Calculations on BaTlPbH (P3m1) with r2SCAN+rVV10 yield a crystallographic density D_x of 8.21 g/cm^3, a formation energy ΔE_cp relative to the most competing phases of 62 meV per atom, a cohesive energy of 2.93 eV atom⁻¹ and a N(E_F) of 0.01 per eV per atom. With DFT (r2SCAN), we obtain for semi-Heusler copper manganese antimonide a crystallographic density D_x of 7.08 g/cm^3, a formation energy ΔE_cp relative to the most competing phases of 28 meV per atom, a cohesive energy of 3.35 eV atom⁻¹ and a N(E_F) of 0.07 per eV per atom. With DFT (r2SCAN), we obtain for PaLaN2Se (Amm2) a crystallographic density D_x of 7.67 g/cm^3, a formation energy ΔE_cp relative to the most competing phases of -27 meV per atom and a cohesive energy of 6.57 eV atom⁻¹. With r2SCAN+D4, we obtain for La2SiCl2 (R-3m) a crystallographic density D_x of 4.03 g/cm^3 and a formation energy ΔE_cp relative to the most competing phases of 23 meV per atom.